a rearranged hydroxyl-terminated (OH) hexagonal La$_2$O$_3$(0001) slab after HCl adsorption at 1.7 molecules nm⁻² (1.20 nm² surface cell) was studied in r2SCAN+rVV10 (remark: a rebuilt layer, which a real surface needn't reach; from a provisional projection), where its mean H-La ICOHP (added H bonded to 1 La and 1 O) equals -0.29 eV, its mean H-La bond order ICOBI (added H bonded to 1 La and 1 O) equals 0.02, its mean H-O ICOHP (added H bonded to 1 La and 1 O) equals -9.27 eV and its mean H-O bond order ICOBI (added H bonded to 1 La and 1 O) equals 0.69.
Within HSE06 on r2SCAN+rVV10 geometries, strontium substituted on the hafnium site at the 180° domain wall on (010) in ferroelectric Pca2_1 HfO$_2$ (tetragonal order parameter of equal sign on both sides, polar layers in registry, charge q = -2, defect at (0, 0, 0) referred to the nonpolar parent cell, 53 Å² of wall per defect) (remark: not checked against measurements; uncorrected for its images' field, which can attract the wall) is found to have an absolute domain-to-domain energy difference of the defect of 0.003 eV.
Within RPBE on r2SCAN+rVV10 geometries, a SrRuO$_3$/t-BaTiO$_3$ (P4mm)/SrRuO$_3$ (001) junction with SrO-terminated electrodes at zero bias (short circuit) (21 cation layers, TiO$_2$-terminated, cubic perovskite SrRuO$_3$ strained to match the film, abrupt interfaces, single domain) (remark: the same calculation in HSE06 missed its lab check; a band edge may be pinned at the Fermi level) is found to have an electron barrier Φ$_e$ at the interface with negative bound polarization charge of 0.96 eV, an E$_C$ − E$_F$ at the interface that the polarisation points towards of 0.17 eV, a hole barrier height for polarization directed away from the interface of 0.93 eV and a hole Schottky barrier height with polarization pointing toward the interface of 1.72 eV.
Within harmonic transition-state theory on optB88-vdW//rev-vdW-DF2, the reaction TiCl* → Ti* + Cl* on Si-terminated C49-TiSi2(021) (axes a < c < b) (remark: the same calculation in rev-vdW-DF2 missed its lab check on barriers; the surface itself rearranges) is found to have a base-10 logarithm of the forward reaction rate constant in s⁻¹ at 200 °C of -0.8, a base-10 logarithm of the forward reaction rate constant in s⁻¹ at 300 °C of 1.4, a base-10 logarithm of the forward reaction rate constant in s⁻¹ at 400 °C of 3.0 and a 300 °C reverse rate constant per site at unit coverages, log10(k/s⁻¹) of 8.7.
an interstitially incorporated H$_2$ molecule in amorphous indium-zinc oxide (In:Zn molar ratio of 5:1) (relative to H$_2$ in the gas phase, Fermi level at the CBM, averaged over positions next to voids) was studied in DFT-r2SCAN (remark: a learned potential made the glass; not checked against measurements), where its formation energy of intact H$_2$ in charge state 0 equals 0.13 eV.
A C-site vacancy next to a substitutional P impurity at the Si site in 4H-SiC (4H polytype, charge 0, spin 1/2, on the quasi-cubic site of C and the quasi-cubic site of Si, about Cs symmetry, nucleus: C with 4 Si at 1.87 to 1.89 Å, 1.89 Å from the atom with the most spin) was studied in r2SCAN on HSE06 geometries (remark: in a test radical the isotropic part was over 25% off the all-electron value), where its A$_{iso}$(¹³C) equals 23.5 MHz and its b(¹³C) (where A∥ = a + 2b) equals 3.83 MHz.
The reaction Zn(py)* + pyridine(g) → Zn(py)2* (py = pyridine) at a top Zn atom (originally bonded to 4 F and 1 O) on fluorine-passivated wurtzite ZnO(10$\bar{1}$0) with 11.9 fluorine atoms per nm² (1.34 nm² surface cell) was studied in r2SCAN+rVV10 (remark: not checked against measurements; a state may be metastable; the surface is metastable, as it has a lower form), where its ΔE$_{rxn}$ for the ligand-uptake step equals -1.63 eV.
An O atom (bonded to 2 In, 1 Ga and 1 Zn; 3.74 Å from the defect) at interstitial H (charge +1; as a hydroxyl; nearest metals Ga at 2.4 Å, Zn at 2.5 Å, In at 2.5 Å, Zn at 2.7 Å and In at 2.7 Å) in amorphous In-Ga-Zn oxide (In:Ga:Zn = 4:2:3) was studied in DFT-r2SCAN (remark: such values missed their lab check; a learned potential made the glass; the sign means little, as η is near 1), where its ¹⁷O QCC (C_Q) equals -2.27 MHz and its EFG asymmetry parameter η equals 0.90.
LaCu$_2$ (P6/mmm) was studied in DFT-HSE06 (remark: not checked against measurements), where its areal ballistic conductance for transport normal to the (0001) plane equals 0.489 ×10¹⁵ S/m², its areal ballistic conductance for transport normal to the (10$\bar{1}$0) plane equals 0.686 ×10¹⁵ S/m², its areal ballistic conductance for transport normal to the (11$\bar{2}$0) plane equals 0.710 ×10¹⁵ S/m², its areal ballistic conductance for transport normal to the (10$\bar{1}$1) plane equals 0.639 ×10¹⁵ S/m² and its orientation-averaged ballistic conductance per unit area equals 0.653 ×10¹⁵ S/m².
the surface reaction Ti(NH$_3$)Br$_3$(ads) → Ti(HBr)(NH$_2$)Br$_2$(ads) on TiN(100) with N/Ti termination was studied in optB88-vdW//rev-vdW-DF2 (remark: the same calculation in rev-vdW-DF2 missed its lab check; further bonds break past the saddle), where its activation energy from the adsorbed reactant equals 1.87 eV.
Within a collision-limit estimate on r2SCAN-D4//PBE0-D3(BJ), the gas-phase reaction Rh(acac)(C4H6) → Rh(C4H6) + acac (C4H6: butadiene, acac: acetylacetonato) (remark: not checked against measurements) is found to have an upper bound on log10(k∞/s⁻¹) at 200 °C of -27.4, an upper bound on log10(k∞/s⁻¹) at 300 °C of -18.8 and an upper bound on log10(k∞/s⁻¹) at 400 °C of -12.9.
Within B2GP-PLYP-D3(BJ)//ωB97X-D3(BJ), the gas-phase ion-pair formation e⁻ + Mo(PhEt) → Mo⁻ + PhEt⁺ + e⁻ (PhEt: ethylbenzene) (remark: not checked against measurements) is found to have a thermodynamic energy threshold E$_{thr}$ at 0 K of 9.73 eV.